Simulation summary

Compound & System & Method & Remark & Core-level C 1s binding-energy shift (relative to C bonded to O and Co in gaseous CoCp(CO)2) [eV] & Initial-state part of the C 1s shift (relative to C bonded to O and Co in gaseous CoCp(CO)2) [eV] & Final-state (screening) part of the C 1s shift (relative to C bonded to O and Co in gaseous CoCp(CO)2) [eV] \\
\hline
dried amorphous SiO2, with strained, exposed Si and 1.4 free OH per nm² & C atom (in C7H5CoO2; bonded to O and Co, and to O of the surface) of reacted CoCp(CO)2 (inserted into a surface Si-O bond), coverage 0.69 per nm² & r2SCAN ΔSCF on r2SCAN+rVV10 geometries & not checked against measurements; one small patch, and a learned potential made the glass; the surface is metastable, as it has a lower form; other products may be lower & 0.77 & 1.55 & -0.78 \\